GeNi₂Sc₂ [Immm, orthorhombic], biaxial ε∥ = +2%, (010) plane
functional: PET-OMAD-S (machine-learned potential)
remark: without LO-TO splitting
maximum zone-center phonon frequency (no LO-TO splitting): 270 cm^-1

CrIr₁₀Ta [C2/m, monoclinic]
functional: HSE06
mean atomic volume: 14 Å^3/atom

LaNRu₂Si₂ [I4/mmm, tetragonal], +3% [110] uniaxial strain, lateral dimensions fixed
functional: PET-OMat-S (machine-learned potential)
remark: without LO-TO splitting
maximum zone-center phonon frequency (no LO-TO splitting): 922 cm^-1

Al₂SSi [I-42d, tetragonal]
functional: PBEsol
calculated lowest direct bandgap: 1.423 eV

NiPtAl2 [P4/mmm], +1.6% uniaxial strain along [001], other dimensions held
functional: PBEsol
softest optical mode frequency at q = 0 (negative if unstable): 97.47 cm^-1

HgPb₃STe₃ [R3m, rhombohedral]
functional: rev-vdW-DF2
calculated E_gap: 0.5 eV

La₂MgNTl [P4/mmm, tetragonal]
functional: PBEsol
mean atomic volume: 23 Å^3/atom

magnesium selenide [F-43m, cubic], same cell size and shape as MgPo
functional: r2SCAN
average nearest-neighbor distance: 2.883 angstrom
average distance from the Se site to its 4 nearest neighbors: 2.883 angstrom